Calculated properties

- VIr7 (space group Fm-3m), neutral vacant vanadium site, 32-atom host supercell: optB86b-vdW density of states within about 0.4 eV of the Fermi level 0.872 states/eV per atom
- BaMg2 (space group P63/mmc), neutral Mg vacancy (12-fold site), 36-atom cell: HSEsol density of states within about 0.4 eV of the Fermi level 0.695 states/eV per atom
- La4Pt3Cu (space group Pmm2): WC density of states within about 0.4 eV of the Fermi level 0.802 states/eV per atom
- TaWS3Te (space group P1): rVV10 density of states within about 0.4 eV of the Fermi level 0.474 states/eV per atom
- Cd2OTe (space group I-42d), neutral vacant cadmium site, 32-atom host supercell: DFT-r2SCAN density of states within about 0.4 eV of the Fermi level 0.106 states/eV per atom
- SiGe8C (space group Cm): OFR2 density of states within about 0.4 eV of the Fermi level 0.082 states/eV per atom
- TiWMoAl9 (space group Fmm2): optB88-vdW density of states within about 0.4 eV of the Fermi level 0.360 states/eV per atom
- Pd4Co3NiGe4 (space group I-42m): DFT-r2SCAN density of states within about 0.4 eV of the Fermi level 0.560 states/eV per atom, spin polarisation near the Fermi level -54.84 %, largest spin moment on one atom 1.268 μB, energy of mixing from PdNiGe and PdCoGe in the P4/nmm structure 2.539 meV/atom
- 6H-barium ruthenate (space group P6_3/mmc), substitutional chlorine impurity at the oxygen site (site 1 of 2), 1 in every 18 substituted: HSE03 (remark: doubtful: the cell isn't fully relaxed) density of states within about 0.4 eV of the Fermi level 0.393 states/eV per atom
- Co5Ni3Si4 (space group Pm), substitutional arsenic impurity at the silicon site (site 4 of 4), 1 in every 8 substituted: r2SCAN+rVV10 density of states within about 0.4 eV of the Fermi level 0.755 states/eV per atom
- Nb4Cu3 (space group Cmmm), substitutional hafnium impurity at the niobium site (15-fold site), 1 in every 16 substituted: DFT-r2SCAN density of states within about 0.4 eV of the Fermi level 0.849 states/eV per atom
- Ba3Nb2S7 (space group I4/mmm), substitutional antimony impurity at the niobium site, 1 in every 4 substituted: DFT-r2SCAN density of states within about 0.4 eV of the Fermi level 0.310 states/eV per atom
- Nb5Ru6Pt (space group Immm): DFT-HSE06 density of states within about 0.4 eV of the Fermi level 0.440 states/eV per atom
- HfTiSi4 (space group Pmma), neutral H interstitial, 48-atom cell: optB88-vdW density of states within about 0.4 eV of the Fermi level 0.301 states/eV per atom
- Y8PTe4Se3 (space group R-3m), neutral helium interstitial defect, 32-atom host supercell: DFT-r2SCAN density of states within about 0.4 eV of the Fermi level 0.389 states/eV per atom
- L12 FePd3 (space group Pm-3m), substitutional calcium impurity at the palladium site, 1 in every 24 substituted: DFT-r2SCAN density of states within about 0.4 eV of the Fermi level 0.725 states/eV per atom, spin polarisation near the Fermi level -50.54 %, largest spin moment on one atom 3.603 μB
- SrAg2Al3 (space group P6/mmm), substitutional copper impurity at the silver site, 1 in every 12 substituted: r2SCAN+SOC density of states within about 0.4 eV of the Fermi level 0.262 states/eV per atom
- Nb2CP MAX phase: WC density of states within about 0.4 eV of the Fermi level 0.347 states/eV per atom
- VNi2Al (space group Fm-3m), Hg substituting for Al, 1 in 8: DFT-r2SCAN density of states within about 0.4 eV of the Fermi level 0.904 states/eV per atom
- Hf2GaC (space group R3m), substitutional tin impurity at the gallium site, 1 in every 7 substituted: DFT (LDA) density of states within about 0.4 eV of the Fermi level 0.339 states/eV per atom
- SrNi4O8 (space group R-3m): mBEEF density of states within about 0.4 eV of the Fermi level 0.477 states/eV per atom, spin polarisation near the Fermi level 48.54 %, largest spin moment on one atom 1.446 μB
- ZrTi2N3 (space group P-3m1): DFT (LDA) density of states within about 0.4 eV of the Fermi level 0.383 states/eV per atom
- Zr10In3Bi3 (space group P-62m): optPBE-vdW density of states within about 0.4 eV of the Fermi level 0.740 states/eV per atom
- GeSi7C7Sn (space group P3m1): DFT-HSE06 density of states within about 0.4 eV of the Fermi level 0.108 states/eV per atom
- Ti5Ru4Ga (space group P4/mmm), neutral vacant ruthenium site (site 1 of 2), 40-atom host supercell: DFT-r2SCAN density of states within about 0.4 eV of the Fermi level 0.497 states/eV per atom
- In3S4 (space group I4_1/amd), substitutional gallium impurity at the indium site (6-fold site), 1 in every 12 substituted: r2SCAN+D3(BJ)-ATM density of states within about 0.4 eV of the Fermi level 0.300 states/eV per atom
- Ta6Re6S23Cl (space group P1): optB88-vdW density of states within about 0.4 eV of the Fermi level 0.280 states/eV per atom
- Zr3VN4 (space group Pm-3m): DFT (LDA) (remark: not the ground state) density of states within about 0.4 eV of the Fermi level 0.499 states/eV per atom, spin polarisation near the Fermi level 29.29 %, largest spin moment on one atom 1.532 μB
- Ti5Au2Al (space group I4/mmm), neutral vacant gold site, 32-atom host supercell: DFT-r2SCAN density of states within about 0.4 eV of the Fermi level 1.052 states/eV per atom
- Ca2PtGe3 (space group P6/mmm), Na substituting for Ca (next to 8 Ge and 4 Pt), 1 in 8: DFT-HSE06 density of states within about 0.4 eV of the Fermi level 0.222 states/eV per atom
- Cu10Sn3 (space group P63/m): SOGGA density of states within about 0.4 eV of the Fermi level 0.230 states/eV per atom
- MgHf12Al3 (space group P4/mmm), neutral Mg-on-Al antisite (site 1 of 2), 32-atom cell: DFT-PBEsol density of states within about 0.4 eV of the Fermi level 0.762 states/eV per atom